LAK predicts that PtPdCo2Si4 (Pm, monoclinic) has a calculated bandgap of 0.00 eV.